DFT results

compound & method & remark & result \\
\hline
gas-phase reaction MoOF4 + H2 → Mo(O)HF3 + HF & PBE0-D3(BJ) & not checked against measurements & activation enthalpy at 298 K (one step, from separated reactants) 155.4 kJ/mol; activation entropy at 298 K and 1 bar (one step, from separated reactants) -111 J/(mol K) \\
the gas-phase reaction AlH(CH3)Br → Al(CH3) + HBr & ωB97M-V//PBE0-D3(BJ) & this method missed its lab check on main-group barriers & activation enthalpy at 298 K (one step) 281.0 kJ/mol \\
gas-phase reaction Zr(NEt2)4 → ZrH(NEt2)3 + EtN=CHMe & r2SCAN-D4//PBE0-D3(BJ) & not checked against measurements; the saddle lies below the separated products & activation enthalpy at 298 K (one step) 155.2 kJ/mol \\
the gas-phase reaction SiH3I → SiH2 + HI & r2SCAN-D4//PBE0-D3(BJ) & not checked against measurements; the saddle lies below the separated products & activation enthalpy at 298 K (one step) 287.9 kJ/mol \\
gas-phase reaction PH2(OMe) → PH + MeOH & CCSD(T)//PBE0-D3(BJ) & not checked against measurements; the products need a change of spin & activation enthalpy at 298 K (one step) 265.9 kJ/mol \\
the gas-phase ligand exchange SiF4 + SiH2Cl2 → SiClF3 + SiH2ClF & PBE0-D3(BJ)//ωB97X-D3(BJ) & not checked against measurements & activation enthalpy at 298 K (from separated reactants, singlet path) 148.5 kJ/mol \\
Ir(CH$_2$CHCH$_2$)(CO)$_2$ + Si$_2$H$_6$ → Ir(CH$_2$CHCH$_2$)(SiH$_3$)$_2$(CO)$_2$ (gas phase, oxidative addition) & PW6B95-D3(BJ)//ωB97X-D3(BJ) & the same calculation in ωB97M-V missed its lab check on activation energies & activation enthalpy at 298 K (from separated reactants, singlet path) 21.4 kJ/mol \\
gas-phase reaction AlH2(MeCp) → AlH + cyclo[C(CH3)CHCH2CHCH] & rev-vdW-DF2//PBE0-D3(BJ) & the same calculation in ωB97M-V missed its lab check on main-group barriers; the saddle lies below the separated products; a bond opens before this saddle, over an unknown barrier & activation enthalpy at 298 K (one step) 182.7 kJ/mol \\
the gas-phase protolysis RhCl(CO)2 + H2O2 → Rh(OOH)(CO)2 + HCl & PW6B95-D3(BJ)//ωB97X-D3(BJ) & the same calculation in ωB97M-V missed its lab check on activation energies; the saddle lies below the separated products & activation enthalpy at 298 K (from separated reactants, singlet path) 13.2 kJ/mol \\
gas-phase reaction Si(iPr)F3 → SiHF3 + propene & ωB97M-V//PBE0-D3(BJ) & not checked against measurements & activation enthalpy at 298 K (one step) 346.8 kJ/mol; Gibbs energy of activation at 298 K and 1 bar (one step) 348 kJ/mol; Gibbs energy of activation at 500 K and 1 bar (one step) 349 kJ/mol; Gibbs energy of activation at 700 K and 1 bar (one step) 350 kJ/mol \\
gas-phase reaction Al(NiPr2)3 → Al(NHiPr)(NiPr2)2 + propene & ωB97M-V//PBE0-D3(BJ) & not checked against measurements & activation enthalpy at 298 K (one step) 269.0 kJ/mol; Gibbs energy of activation at 298 K and 1 bar (one step) 271 kJ/mol; Gibbs energy of activation at 500 K and 1 bar (one step) 273 kJ/mol; Gibbs energy of activation at 700 K and 1 bar (one step) 274 kJ/mol \\
formation of Mo(SiH$_3$O)(OH)I$_2$ from MoO$_2$I$_2$ and SiH$_4$ via gas-phase addition & r2SCAN-D4//ωB97X-D3(BJ) & not checked against measurements & activation enthalpy at 298 K (from separated reactants, singlet path) 155.1 kJ/mol \\